Simulation summary

We ran r2SCAN+rVV10 and r2SCAN on Cd3HgSe4 [Pmn21] and found that its largest thickness-shear coupling k² is 3.0 %, its largest effective e31 of a substrate-clamped film is 0.37 C m⁻² and its maximum thin-film energy harvesting figure of merit is 1.2 GPa. When La2Si2O7 [P1] is calculated with r²SCAN, the largest thickness-shear coupling k² is 1.9 %, the largest effective e31 of a substrate-clamped film is 0.44 C m⁻² and the maximum thin-film energy harvesting figure of merit is 1.7 GPa. We ran r²SCAN on beta-Li3PO4 [Pmn21] and found that its largest thickness-shear coupling k² is 6.7 %, its largest effective e31 of a substrate-clamped film is 0.52 C m⁻² and its maximum thin-film energy harvesting figure of merit is 5.1 GPa. We ran r2SCAN+rVV10 and r2SCAN on AlIn4AgTe8 [P-42m] and found that its largest thickness-shear coupling k² is 1.4 %, its largest effective e31 of a substrate-clamped film is 0.20 C m⁻² and its maximum thin-film energy harvesting figure of merit is 0.4 GPa. We ran r2SCAN+rVV10 and r2SCAN on chalcopyrite InAlAs2 [I-42d] and found that its largest thickness-shear coupling k² is 0.0 %, its largest effective e31 of a substrate-clamped film is 0.04 C m⁻² and its maximum thin-film energy harvesting figure of merit is 0 GPa. When YSiBO5 [P31] is calculated with r²SCAN, the largest thickness-shear coupling k² is 0.8 %, the largest effective e31 of a substrate-clamped film is 0.48 C m⁻² and the maximum thin-film energy harvesting figure of merit is 2.3 GPa. We ran r²SCAN on InCaF3 [R3m] and found that its largest thickness-shear coupling k² is 31.8 %, its largest effective e31 of a substrate-clamped film is 1.10 C m⁻² and its maximum thin-film energy harvesting figure of merit is 9.8 GPa. We ran r²SCAN on hexagonal Al4SiC4 and found that its largest thickness-shear coupling k² is 0.0 %, its largest effective e31 of a substrate-clamped film is 0.13 C m⁻² and its maximum thin-film energy harvesting figure of merit is 0.1 GPa. When layered perovskite Nb2Sr2O7 [Cmc21] is calculated with r²SCAN, the largest thickness-shear coupling k² is 7.9 %, the largest effective e31 of a substrate-clamped film is 2.76 C m⁻² and the maximum thin-film energy harvesting figure of merit is 21.3 GPa. We ran r2SCAN+rVV10 and r2SCAN on Cd4MgS5 [I-4] and found that its largest thickness-shear coupling k² is 5.9 %, its largest effective e31 of a substrate-clamped film is 0.38 C m⁻² and its maximum thin-film energy harvesting figure of merit is 2.0 GPa. When Al3InTe4 [P63mc] is calculated with r2SCAN+rVV10 and r2SCAN, the largest thickness-shear coupling k² is 0.2 %, the largest effective e31 of a substrate-clamped film is 0.01 C m⁻² and the maximum thin-film energy harvesting figure of merit is 0 GPa. We ran r²SCAN on VTaCu6S8 [P-4m2] and found that its largest thickness-shear coupling k² is 0.8 %, its largest effective e31 of a substrate-clamped film is 0.13 C m⁻² and its maximum thin-film energy harvesting figure of merit is 0.31 GPa. When Ca4EuO10B3 [Cm] is calculated with r2SCAN and HSE06, the largest thickness-shear coupling k² is 12.2 %, the largest effective e31 of a substrate-clamped film is 0.81 C m⁻² and the maximum thin-film energy harvesting figure of merit is 6.0 GPa. We ran r²SCAN on stannite HgCu2GeS4 and found that its largest thickness-shear coupling k² is 4.3 %, its largest effective e31 of a substrate-clamped film is 0.50 C m⁻² and its maximum thin-film energy harvesting figure of merit is 1.8 GPa. When CdGeN2 [Pna21] is calculated with r²SCAN, the largest thickness-shear coupling k² is 4.2 %, the largest effective e31 of a substrate-clamped film is 0.87 C m⁻² and the maximum thin-film energy harvesting figure of merit is 7.0 GPa. When BaGaON [Pca21] is calculated with r²SCAN, the largest thickness-shear coupling k² is 1.4 %, the largest effective e31 of a substrate-clamped film is 0.65 C m⁻² and the maximum thin-film energy harvesting figure of merit is 1.4 GPa. We ran r²SCAN on SbB2O4F [P32] and found that its largest thickness-shear coupling k² is 8.7 %, its largest effective e31 of a substrate-clamped film is 0.70 C m⁻² and its maximum thin-film energy harvesting figure of merit is 3.4 GPa. When In7GeIrO8 [F-43m] is calculated with r²SCAN, the largest thickness-shear coupling k² is 3.8 %, the largest effective e31 of a substrate-clamped film is 0.71 C m⁻² and the maximum thin-film energy harvesting figure of merit is 3.4 GPa. When Ga4ZnAs4S [R3m] is calculated with r²SCAN, the largest thickness-shear coupling k² is 0.6 %, the largest effective e31 of a substrate-clamped film is 0.20 C m⁻² and the maximum thin-film energy harvesting figure of merit is 0.4 GPa. When MgAu2S4O16 [Fdd2] is calculated with r²SCAN, the largest thickness-shear coupling k² is 0.5 %, the largest effective e31 of a substrate-clamped film is 0.14 C m⁻² and the maximum thin-film energy harvesting figure of merit is 0.32 GPa. We ran r2SCAN+rVV10 and HSE06 on C5H11CoNO7S [P21] and found that its largest thickness-shear coupling k² is 0.8 %, its largest effective e31 of a substrate-clamped film is 0.09 C m⁻² and its maximum thin-film energy harvesting figure of merit is 0.2 GPa. When Al10Si2O19 [Pm] is calculated with r²SCAN, the largest thickness-shear coupling k² is 2.1 %, the largest effective e31 of a substrate-clamped film is 0.37 C m⁻² and the maximum thin-film energy harvesting figure of merit is 2.5 GPa. When Ba4As2S [I-42d] is calculated with r2SCAN+rVV10 and r2SCAN, the largest thickness-shear coupling k² is 0.6 %, the largest effective e31 of a substrate-clamped film is 0.29 C m⁻² and the maximum thin-film energy harvesting figure of merit is 0.39 GPa. We ran r²SCAN on Au3Tb3Sb4 [I-43d] and found that its largest thickness-shear coupling k² is 5.9 %, its largest effective e31 of a substrate-clamped film is 0.98 C m⁻² and its maximum thin-film energy harvesting figure of merit is 3.4 GPa. We ran r²SCAN on Ba2ZnGe2O7 [P-421m] and found that its largest thickness-shear coupling k² is 0.7 %, its largest effective e31 of a substrate-clamped film is 0.16 C m⁻² and its maximum thin-film energy harvesting figure of merit is 0.3 GPa. We ran r²SCAN on ZnBeSe2 [Pna21] and found that its largest thickness-shear coupling k² is 0.0 %, its largest effective e31 of a substrate-clamped film is 0.05 C m⁻² and its maximum thin-film energy harvesting figure of merit is 0 GPa. When TiZnN2 [I-42d] is calculated with r²SCAN, the largest thickness-shear coupling k² is 0.3 %, the largest effective e31 of a substrate-clamped film is 0.32 C m⁻² and the maximum thin-film energy harvesting figure of merit is 0.7 GPa. We ran r2SCAN+rVV10 and r2SCAN on GaSe2 [P1] and found that its largest thickness-shear coupling k² is 9.7 %, its largest effective e31 of a substrate-clamped film is 0.69 C m⁻² and its maximum thin-film energy harvesting figure of merit is 4.2 GPa. When TlClO3 [R3m] is calculated with r²SCAN, the largest thickness-shear coupling k² is 5.6 %, the largest effective e31 of a substrate-clamped film is 0.34 C m⁻² and the maximum thin-film energy harvesting figure of merit is 1.0 GPa. We ran r2SCAN+rVV10 and r2SCAN on Ca2SrBaSb2O [I4mm] and found that its largest thickness-shear coupling k² is 4.5 %, its largest effective e31 of a substrate-clamped film is 0.44 C m⁻² and its maximum thin-film energy harvesting figure of merit is 1.2 GPa. When La3AsS6 [Cmc21] is calculated with r2SCAN+rVV10 and r2SCAN, the largest thickness-shear coupling k² is 2.7 %, the largest effective e31 of a substrate-clamped film is 0.29 C m⁻² and the maximum thin-film energy harvesting figure of merit is 0.68 GPa. When MgCu2SiSe2S2 [Fmm2] is calculated with r²SCAN, the largest thickness-shear coupling k² is 1.6 %, the largest effective e31 of a substrate-clamped film is 0.33 C m⁻² and the maximum thin-film energy harvesting figure of merit is 1.4 GPa.